First-principles data

Compound, Symmetry, System, Theory, Result
Mg-Co-Ru compound Mg3Co2Ru, No. 227, -, r2SCAN, volume 16 Å³/atom
MgZnScAlS5, P3m1, -, HSE06, calculated band gap 1.9 eV
GaMnZnCuO4, No. 82, -, r²SCAN+U, density 5.40 g/cm³; energy above competing phases 123 meV/atom; states at Fermi level 0.00 per eV per atom
Cs5InTe3 (cesium indium telluride), No. 1, -, r2SCAN, calculated band gap 1.7 eV
BaCaSi (barium calcium silicide), No. 62, -, r2SCAN, magnetic moment 0.0 μB/atom
Mo11Si5 (molybdenum silicide), No. 42, spin-unpolarized, r2SCAN, density 8.54 g/cm³; cohesive energy 5.60 eV/atom; states at Fermi level 0.693 per eV per atom
Mo3MnC, P4/nmm, -, r2SCAN, volume 13 Å³/atom
Bi3NbO5 (bismuth niobium oxide), No. 2, -, r²SCAN+rVV10, volume 18 Å³/atom
BaCrMoTe4, P-1, -, r2SCAN, volume 32 Å³/atom
FeCoAs (iron cobalt arsenide), No. 189, -, r2SCAN, bulk modulus 161 GPa
Au2GeMoO6, P-1, -, r²SCAN+rVV10, formation energy -1.3 eV/atom
Mg3O2Se, No. 63, -, r²SCAN+rVV10, magnetic moment 0.0 μB/atom
Fr2KSb (francium potassium antimonide), No. 129, -, r²SCAN+rVV10, volume 45 Å³/atom
Fe-Ni-Ir compound Fe2Ni2Ir, No. 63, -, "PET-OMat, harmonic, on a structure that the potential relaxed and DFT didn't", "lowest optical phonon at Γ (negative if imaginary) by a learned potential 73 cm⁻¹; highest phonon at Γ without the LO shift by a learned potential 277 cm⁻¹; lowest phonon among the waves that double the cell (negative if imaginary) by a learned potential 42 cm⁻¹; most imaginary phonon (negative, or 0 if there is none) by a learned potential 0 cm⁻¹; top of the phonon spectrum by a learned potential 286 cm⁻¹; mean phonon frequency by a learned potential 179 cm⁻¹"
V3Ni2Ge (vanadium nickel germanide), No. 227, -, r2SCAN, shear modulus 101 GPa; Young's modulus 256 GPa
LaMnAlO4, P4/nmm, -, "a learned potential, on a structure that the potential relaxed and DFT didn't", "volume by a learned potential, on a structure that it relaxed and DFT didn't 11.86 Å³ per atom; formation energy by a learned potential, on a structure that it relaxed and DFT didn't -3.138 eV per atom; energy above rivals by a learned potential, on a structure that it relaxed and DFT didn't 130 meV per atom"